Computed values

Calculations on a nitrogen dangling bond with three Ga neighbours plus an added F atom, near the interface of SiO2 grown on the polar faces of GaN (depth 1.1 Å in the GaN, N-polar (000-1) face against SiO2, interface 2) with r²SCAN (remark: one site in one model; a metastable level in HSE06; a lower structure may be missing; the carrier is trapped on other atoms nearby; the same calculation in HSE06 missed its lab check) yield a transition level above valence band of GaN (+1/0) of 0.06 eV.